Computed values

crystal & case & theory & dTS(C–H) of the bond cleaved in the reaction [angstrom] & TS imaginary frequency (lower bound) [cm^-1] \\
\hline
bare W(110) slab & reaction PhCOOH → C7H5O2* + H* (by C-H scission; PhCOOH = benzoic acid), lateral cell area: 1.13 nm² & r2SCAN+rVV10 & 1.71 & 1095 \\